{"formula": "C-type Dy2O3", "case": "Mo_i defect", "xc": "HSE06", "remark": "further charges may be stable; 4f levels left out", "transition level above valence band (+6/+5) [eV]": 0.39, "transition level below conduction band (+6/+5) [eV]": 5.09, "transition level above valence band (+5/+4) [eV]": 1.10, "transition level below conduction band (+5/+4) [eV]": 4.39, "transition level above valence band (+4/+3) [eV]": 1.29, "transition level below conduction band (+4/+3) [eV]": 4.19}
{"formula": "Cu3PO4", "sg": "P-3m1, No. 164", "case": "(10-12) facet, outermost layer 2 O (out of Cu2O2), subsurface Cu, P, half a plane of O, 2 Cu (out of Cu2O2) and O", "xc": "r2SCAN", "empty surface states below conduction bottom [eV]": 0.17, "tensile surface stress averaged over directions [N/m]": 1.5}
{"formula": "ordered Mg0.5Cd0.5O", "sg": "R-3m, No. 166", "case": "V_Mg defect", "xc": "r2SCAN with HSE06 band edges", "transition level above valence band (-1/-2) [eV]": 1.10, "transition level below conduction band (-1/-2) [eV]": 1.83}
{"formula": "Al11O15N", "sg": "P1, No. 1", "case": "Mg_Al defect, Wyck. 1a, frac. coords. 0.53 0.0 0.48", "xc": "r2SCAN with HSE06 band edges", "unpaired electrons (charge 0)": 1, "unpaired electrons (charge -1)": 0.00}